First-principles data

BaCoF<sub>4</sub> (#140) by r2SCAN+U => E<sub>hull</sub> 111 meV per atom, calculated density 4.52 g/cm3; vs lab value: BaCoF4 (Cmc21): density = 4.98 g/cm³ (single crystal)
CsSbSiS<sub>4</sub> (#11), 121Sb Mössbauer spectrum by r2SCAN+rVV10 => Sb isomer shift relative to InSb -6.88 mm/s, nuclear quadrupole coupling constant of antimony 6.91 mm/s, principal component of the electric field gradient at the antimony site -15.8 ×10²¹ V/m², η<sub>Q</sub>(Sb) 0.41
KNaCmNbO<sub>5</sub> (#129) by r2SCAN => hole effective mass in the ab plane 2.0 m_e
Ca2AgN (R3m) by r2SCAN => mean net atomic charge of Ca from Bader analysis 1.38 e, mean net atomic charge of Ag from Bader analysis -0.78 e, mean net atomic charge of N from Bader analysis -1.98 e
bonattite (CuSO<sub>4</sub>·3H<sub>2</sub>O) by r2SCAN => C<sub>46</sub> 3.8 GPa
BaCeCuSe<sub>3</sub> (#63) by r2SCAN+rVV10 => 5p-projected electron count per Ba site in the occupied bands 6.0, occupied Ba 5p band centre relative to the VBM -13.86 eV, 5d-projected electron count per Ce site in the occupied bands 1.9, 4f-projected electron count per Ce site in the occupied bands 1.3, occupied Ce 4f band centre relative to the VBM -0.24 eV, 3d-projected electron count per Cu site in the occupied bands 9.8
NbVCSe<sub>2</sub> (#156) by r2SCAN+rVV10 => net magnetization 0.0 Bohr magnetons per atom
Hf<sub>3</sub>Ta<sub>2</sub>Ge<sub>3</sub> (#193) by r2SCAN => mean net atomic charge of Hf from Bader analysis 1.25 e, mean net atomic charge of Ta from Bader analysis 0.59 e, mean net atomic charge of Ge from Bader analysis -1.64 e
Tl3SeBr (C2/m) by r2SCAN+rVV10 => effective mass of electrons 0.45 m_e
Na3Cr2VO6 (C2/m) by r2SCAN+U => hole band mass in a direction inclined at 8° to [100] 2.0 m_e, hole effective mass along b 6.5 m_e, hole effective mass at 8° from the normal to the ab plane 9.0 m_e
TaB<sub>2</sub> (#141) by r2SCAN => principal component of the electric field gradient at the tantalum site -5.45 ×10²¹ V/m², η<sub>Q</sub>(Ta) 0.00, Ta NQCC (absolute value) 418 MHz, maximum tantalum nuclear quadrupole resonance (NQR) frequency 89.5 MHz, principal component of the electric field gradient at the boron site 0.24 ×10²¹ V/m², η<sub>Q</sub>(B) 0.68
Mg<sub>2</sub>Mn(PO<sub>4</sub>)<sub>2</sub> (#14) by r2SCAN+U => average Bader volume of Mg 5.1 Å3, average Bader volume of Mn 10.3 Å3, average Bader volume of P 2.8 Å3, average Bader volume of O 16.9 Å3
2H-NbSe2 (P63/mmc) by r2SCAN+rVV10 => average Bader volume of Nb 13.9 Å3, average Bader volume of Se 27.0 Å3
Cu2Ge (P4/nmm) by r2SCAN => reflectance at a wavelength of 450 nm 54 %, reflectance at a wavelength of 550 nm 59 %, reflectance at a wavelength of 633 nm 73 %, reflectance at a wavelength of 650 nm 76 %
NaYCu<sub>2</sub>Sb<sub>2</sub> (#164) by r2SCAN => volume per atom 23 Å3/atom
La<sub>3</sub>TeS<sub>2</sub> (#164) by r2SCAN+rVV10 => L* (CIELAB colour) 53, redness (a*) 26, CIELAB b* 9, chroma C* 27